| Formula | System | Functional | Remark | Result |
|---|---|---|---|---|
| free-standing (001) slab of polar orthorhombic (Pca21) HfO2 with 6 cation layers | polar axis c, 1×2 cell, with 1 × (F⁻ added on the positive face and O replaced by F on the negative face) per 52 Å² cell | r2SCAN on r2SCAN+rVV10 geometries | not checked against measurements | energy of the uncleaved crystal above the bulk monoclinic phase (space group P21/c) 61.7 meV per cation; vacuum level of the positively polarized surface relative to the negatively polarized surface -0.25 eV |
| t-Hf0.5Zr0.5O2 (100) slab in vacuum (P42/nmc, 8 cation layers) | indexed on a 3.6 × 3.6 × 5.2 Å cell, Hf and Zr in alternate planes, in-plane lattice relaxed, with areas as cut, bare | r2SCAN+rVV10 | not checked against measurements | energy of the uncleaved crystal above the bulk monoclinic phase (space group P21/c) 94.5 meV per cation |
| t-ZrO2 (110) slab in vacuum (P42/nmc, 6 cation layers) | indexed on a 3.6 × 3.6 × 5.2 Å cell, with 2 NH3 taken up on each face per 26 Å² cell | HSE06 on r2SCAN+rVV10 geometries | not checked against measurements | energy of the uncleaved crystal above the bulk monoclinic phase (space group P21/c) 95.3 meV per cation |